Calculated properties

Calculations on MgPb₃S₂Se₂ (112̄0) (space group R3m) (4.1 Å film) with HISS+SOC yield a calculated smallest direct gap of 2.762 eV.

With DFT-HSE06, we obtain for a (010)-oriented surface of GeS₂ (germanium disulfide) (space group Fdd2) (20.7 Å film) an electron affinity of 4.25 eV.

With DFT-r2SCAN, we obtain for intermetallic HfZrRuRh (110) (space group F4̄3m) (9.1 Å film) a mean distance to the nearest neighbour of 2.723 Å, a distance between the film's outermost nuclei of 7.095 Å and a shortest distance between two atoms of 2.619 Å.

With DFT-PBEsol, we obtain for intermetallic ErAu₄ (110) (space group I4/m) (4.7 Å film) a work function of 5.11 eV.

With PBEsol+DMFT, we obtain for Ti2Ru (space group Cmcm) a largest lasting moment of a d shell in the paramagnet of 0.158 μB, a largest instantaneous moment of a d shell of 1.639 μB and a mass enhancement of the quasiparticles of 1.168.

Calculations on a neutral Si-on-W antisite (15-fold site) in W9NiSi6 (space group C2) (32-atom cell, from the pure elements) with DFT-PBEsol yield a defect formation energy of 1.09 eV.

With SevenNet-l3i5 (machine-learned potential), we obtain for InTeS₂ (112̄0) (space group R3̄m) (5.7 Å film) a surface energy of 0.23 J/m2.

With DFT-r2SCAN, we obtain for substitutional gallium on the silicon site in tantalum manganese silicide TaMn₂Si (space group Fm3̄m) (1 in 8) a substitution energy of 0.87 eV.